First-principles data

| compound | case | functional | remark | transition level (3+/1+) above E_v [eV] | transition level (3+/1+) below E_c [eV] | transition level (1+/1-) above E_v [eV] | transition level (1+/1-) below E_c [eV] |
|---|---|---|---|---|---|---|---|
| monoclinic HfO₂ | complex formed by a substitutional S impurity at the O site and a substitutional Sc impurity at the Hf site | HSE | a level of S_O–Sc_Hf may be missing | 1.70 | 3.99 | 2.36 | 3.33 |